Simulation summary

According to GGA-PBEsol, CoW in Pm-3m (on the lattice of CoFe) has a DOS near EF (about ±0.2 eV) of 1.402 states/eV per atom, an average Fermi velocity of 4.375 10⁵ m/s and a maximum atom-resolved spin moment of 0.000 Bohr magnetons.

According to GGA-PBEsol, A15 Cr3Rh (under biaxial strain of +0.5% in the (001) plane) has a DOS near EF (about ±0.2 eV) of 1.597 states/eV per atom, an energy relative to the unstrained structure of 1.008 meV/atom and an average in-plane normal stress (+ tensile, − compressive) of 2.564 GPa.

According to vdW-DF-cx, CdAg4As2 in R-3m, rhombohedral (using the MgAg4As2 cell parameters) has a DOS near EF (about ±0.2 eV) of 0.212 states/eV per atom.

According to r²SCAN, 1T-PdSe2 in P-3m1, trigonal (uniaxial strain ε = +2.4% along [0001]) has a DOS near EF (about ±0.2 eV) of 0.364 states/eV per atom, an average Fermi velocity of 4.685 10⁵ m/s, an energy relative to the unstrained structure of 1.033 meV/atom and a uniaxial tensile stress (negative in compression) of 0.586 GPa.

According to OFR2, Y6Sc2CN in P4/mmm, tetragonal (using the Y6Ga2CN cell parameters) has a DOS near EF (about ±0.2 eV) of 1.290 states/eV per atom.

According to MS0, Pd4Ag5 in C2/m has a DOS near EF (about ±0.2 eV) of 0.379 states/eV per atom.

According to SCAN, ScBi2Sb in Cmc21, orthorhombic has a DOS near EF (about ±0.2 eV) of 0.526 states/eV per atom.

According to HISS, Ni3Co in P63/mmc, hexagonal (under biaxial strain of +1.2% in the (0001) plane) (remark: doubtful: the run may have ended in a false, metastable or unconverged electronic or spin state) has a DOS near EF (about ±0.2 eV) of 0.282 states/eV per atom, a DOS spin polarization near EF of -11.90 % and a maximum atom-resolved spin moment of 2.098 Bohr magnetons. Experiment gives unstrained Ni3Co (Fm-3m) an ordered moment of 1.9 μB (for Co, neutron diffraction).

At the HSE level, Ca2PdAu3In2 in P3m1, trigonal (2 GPa) shows a DOS near EF (about ±0.2 eV) of 0.375 states/eV per atom.

According to GGA-PBEsol, Rb2Sc2Bi2Se in I4/mmm has a DOS near EF (about ±0.2 eV) of 0.280 states/eV per atom.

At the vdW-DF-C09 level, Ag7Pb in Fm-3m (remark: doubtful: the k-mesh, or the interpolation on it, may be too coarse) shows a DOS near EF (about ±0.2 eV) of 0.274 states/eV per atom.

At the GGA-PBEsol level, MoPt2Co in Cmcm (on the lattice of MoRh2Co) shows a DOS near EF (about ±0.2 eV) of 1.004 states/eV per atom, a DOS spin polarization near EF of -16.54 % and a maximum atom-resolved spin moment of 0.555 Bohr magnetons.

According to MS-B86bl, TbTeF in P4/nmm, tetragonal (remark: doubtful: the cells may be in different spin or electronic states, so their differences needn't come from the stated change) has a DOS near EF (about ±0.2 eV) of 1.343 states/eV per atom.

At the r²SCAN level, Mn2CoPt2Ni3 in Amm2, orthorhombic shows a DOS near EF (about ±0.2 eV) of 0.493 states/eV per atom, a DOS spin polarization near EF of -35.67 % and a maximum atom-resolved spin moment of 3.803 Bohr magnetons.

At the HSE level, Sn3S5Te in P3m1, trigonal shows a DOS near EF (about ±0.2 eV) of 0.104 states/eV per atom.

At the GGA-PBEsol level, Nb3Pd4 in I4/mmm shows a DOS near EF (about ±0.2 eV) of 0.840 states/eV per atom.